DFT (r2SCAN) predicts that Nb2Si6V (C222) has an EFG Vzz (Nb) of -2.98 ×10²¹ V/m², an EFG asymmetry parameter η at the Nb site of 0.44, a modulus of the niobium nuclear quadrupole coupling e²Qq/h of 23.0 MHz, a frequency of the uppermost Nb NQR line of 3.78 MHz, an EFG Vzz (V) of 2.41 ×10²¹ V/m² and an EFG asymmetry parameter η at the V site of 0.60.
r²SCAN+U gives AgBaO5Pu (C2/c) an EFG Vzz (Ag) of -11.5 ×10²¹ V/m², an EFG asymmetry parameter η at the Ag site of 0.57, an EFG Vzz (Ba) of 13.5 ×10²¹ V/m², an EFG asymmetry parameter η at the Ba site of 0.15, a modulus of the barium nuclear quadrupole coupling e²Qq/h of 77.2 MHz and a frequency of the uppermost Ba NQR line of 38.8 MHz.
DFT (r2SCAN) gives As2GeY4 (I-42d) an EFG Vzz (As) of 8.05 ×10²¹ V/m², an EFG asymmetry parameter η at the As site of 0.11, a modulus of the arsenic nuclear quadrupole coupling e²Qq/h of 60.5 MHz and a frequency of the uppermost As NQR line of 30.3 MHz.
DFT (r2SCAN) predicts that CaLaNiZn (Amm2) has an EFG Vzz (Ca) of 1.18 ×10²¹ V/m², an EFG asymmetry parameter η at the Ca site of 0.20, a modulus of the calcium nuclear quadrupole coupling e²Qq/h of 1.16 MHz, a frequency of the uppermost Ca NQR line of 0.248 MHz, an EFG Vzz (La) of 4.02 ×10²¹ V/m² and an EFG asymmetry parameter η at the La site of 0.49.